{"compound": "chalcopyrite magnesium germanium diarsenide", "system": "temperature: 900, bands: hse06, carriers: electrons, doping: 19", "method": "r²SCAN's bands fitted to HSE06's (with spin-orbit coupling)", "band gap used in the calculation (HSE06 with spin-orbit coupling) [eV]": 1.50}
{"compound": "PbCl2-type BaBrCl", "space_group": "Pnma", "method": "PBEsol, with HSE06's band energies", "ambipolar carrier mobility [cm² V⁻¹ s⁻¹]": 6.1}
{"compound": "ordered MgTe0.75S0.25", "space_group": "Pmm2", "system": "temperature: 300, mass of: S, mass: 127.6", "method": "Boltzmann equation in r²SCAN, with S's mass set to 127.6", "directionally averaged κL at 300 K from the r2SCAN phonon BTE with one element's mass altered [W/(m K)]": 11.91, "phonon thermal conductivity κph in the highest-κ direction at 300 K, from the Boltzmann equation with r2SCAN and a modified mass for one element [W/(m K)]": 12.96, "κ_lat along the lowest-conductivity axis (T = 300 K, BTE, r²SCAN, mass of one atomic species changed) [W/(m K)]": 11.10, "κ_lat anisotropy ratio (max/min) at 300 K from the r2SCAN phonon BTE with mass substitution on a single element": 1.17, "isotopically pure average lattice thermal conductivity at 300 K (r2SCAN, BTE, one element's mass changed) [W/(m K)]": 12.51, "average phonon linewidth-to-frequency ratio at 300 K from the r2SCAN Boltzmann transport equation with the mass of one element modified [%]": 0.86}
{"compound": "N1 Ni1 Sr1", "space_group": "P42/mmc", "system": "double counting: following, bands: r2scan, kelvin: 600, wavelength: 5000", "method": "r²SCAN+DMFT at 600 K with no U on the anions, paramagnetic, from the conductivity under 0.5 eV", "ħω_p (DMFT, σ(ω) integrated from 0 to 0.5 eV) [eV]": 3.54}
{"compound": "Hf1 Sn4 Ti6", "space_group": "R-3m", "method": "DFT-r2SCAN", "shear modulus G [GPa]": 45, "E-modulus [GPa]": 119}
{"compound": "Hf1 Mg3 Pt4", "space_group": "Pmma", "method": "DFT-r2SCAN", "density [g/cc]": 13.19, "ΔE vs. competing phases [meV atom⁻¹]": -8, "E_coh [eV atom⁻¹]": 5.27, "density of states at the Fermi level [per eV per atom]": 0.25}
{"compound": "Ge(TeO3)2", "space_group": "P21/c", "system": "temperature: 300", "method": "Boltzmann equation in PBEsol", "PBEsol-BTE ⟨κ_lat⟩ at 300 K [W/(m K)]": 5.24, "phonon thermal conductivity κph in the direction where it is lowest, from the Boltzmann equation with the PBEsol functional at 300 K [W/(m K)]": 3.03, "κL,max/κL,min at 300 K from the PBEsol phonon BTE": 2.80, "phonon ⟨Γ/ω⟩ at 300 K (PBEsol, BTE) [%]": 1.50, "relative contribution of phonon coherences to the lattice thermal conductivity at 300 K (BTE, PBEsol) [%]": 4.00}
{"compound": "As4 Be1 Ge2 Zn1", "space_group": "I-42m", "method": "r²SCAN+rVV10, at 300 K with vibrations", "phonon-corrected volume V at 300 K from the r2SCAN meta-GGA [A^3/atom]": 21.01}
{"compound": "Hf2Ir5Si3", "space_group": "Cmc21", "method": "DFT-r2SCAN", "ρ(300 K) [μΩ-cm]": 105.0}
{"compound": "Mn3Pt5", "space_group": "Cmmm", "method": "DFT-r2SCAN", "density [g/cc]": 15.94, "ΔE vs. competing phases [meV atom⁻¹]": -4, "E_coh [eV atom⁻¹]": 5.40, "density of states at the Fermi level [per eV per atom]": 0.43}
{"compound": "YAlC", "space_group": "Cmcm", "method": "DFT-r2SCAN", "B0 [GPa]": 107}
{"compound": "B3 Ru2", "space_group": "P63/mmc", "method": "DFT-r2SCAN", "ΔHf [eV atom⁻¹]": -0.36}
{"compound": "barium pentatitanate", "space_group": "P21/c", "method": "Boltzmann equation in r²SCAN", "ratio of coherence conductivity κc to total lattice thermal conductivity κL at 300 K (BTE with the r2SCAN functional) [%]": 47.64, "mean relative phonon linewidth at 300 K (r2SCAN) [%]": 4.8}
{"compound": "Ga1 Ge1 N1 Sr2", "space_group": "P21/m", "method": "r²SCAN+rVV10", "B0 [GPa]": 55}
{"compound": "(103)-oriented As5 Ca1 Th4 surface", "space_group": "Immm", "method": "DFT-r2SCAN", "E_vac − EF [eV]": 3.11}
{"compound": "Tl2Mn3Te6", "space_group": "C2/m", "system": "(001) surface", "method": "DFT-r2SCAN", "surface energy per unit area [J m-2]": 0.19}